Calculated properties

Task: estimate the HSE06 hybrid DFT result for barium tantalum oxide (Ba₅Ta₄O₁₅) (space group P6₃mc).
Answer: net magnetic moment μ 0.00 Bohr magnetons per atom

Task: estimate the r2SCAN meta-GGA result for TaMnGe (space group P-62m).
Answer: density ρ 11.40 g/cc, energy above the convex hull of competing phases -35 meV/atom, cohesive energy 5.36 eV atom⁻¹ and density of states at the Fermi energy 0.40 per eV per atom

Task: estimate the r²SCAN+rVV10 result for Br4 F3 H1 Rb8 (space group R-3m).
Answer: bulk modulus B0 19 GPa

Task: estimate the HSE06 hybrid DFT result for B1 O3 Rh1 (space group R-3c).
Answer: net magnetic moment μ 0.00 Bohr magnetons per atom

Q: What does r2SCAN meta-GGA give for FeNi7N (space group Pmma)?
A: The V/N is 10.4 Å3/atom.

Q: What does r²SCAN+U give for Na3 Ni2 O6 Sb1 (space group C2/m)?
A: The V/N is 10.8 Å3/atom.

Q: What does HSEsol give for barium manganese beryllium phosphide (Ba₁₂Mn₂₃BeP₂₄) (space group I222)?
A: The calculated energy band gap is 0.84 eV.

Task: estimate the r²SCAN+rVV10 result for the (20-1) surface of Ag2Ga2Te3Se (space group C2).
Answer: surface energy γ 0.45 J/m²

Q: What does r²SCAN+rVV10 give for As2 K1 Si2 (space group Immm)?
A: The net magnetic moment μ is 0.00 Bohr magnetons per atom.

Q: What does r²SCAN+rVV10 give for cesium tungsten sulfide (CsW₃S₇) (space group C2)?
A: The bulk modulus B0 is 36 GPa.

Q: What does r2SCAN meta-GGA give for the Y-Pt-In compound Y₅Pt₂In₄ (space group Pbam)?
A: The V/N is 24.4 Å3/atom.

Q: What does r2SCAN meta-GGA give for a (20-21)-oriented surface of 4H-AlN (remark: may be polar)?
A: The surface energy γ is 3.11 J/m².